First-principles data

crystal; case; functional; remark; C_Q(¹¹⁵In) [MHz]; asymmetry η_Q of the quadrupole coupling tensor
melt-quenched amorphous InGaZnO4 (quench rate 270 K/ps); "In atom (with a share of the trapped electrons; neighbours O at 2.07, 2.09 and 2.26 Å; nearest metal Ga at 2.63 Å; 3.97 Å from the defect) at interstitial H (charge -1; as a hydroxyl; nearest metals Ga at 2.2 Å, Ga at 2.3 Å, Ga at 2.6 Å, Zn at 2.7 Å and Ga at 2.8 Å)"; DFT (r2SCAN); "such values missed their lab check, which had only other elements; a learned potential made the glass; metals trap two of the electrons, and in HSE06 such forms are almost never as stable as charge +1; includes a lasting rearrangement of the glass; the sign means little, as η is near 1"; 416; 0.92